{"formula": "wurtzite AlN", "sg": "P63mc", "case": "Hf on Al's site next to Zn on Al's site", "xc": "r2SCAN", "E(1+/0) - E_VBM [eV]": 0.07, "E(0/1−) - E_VBM [eV]": 4.78}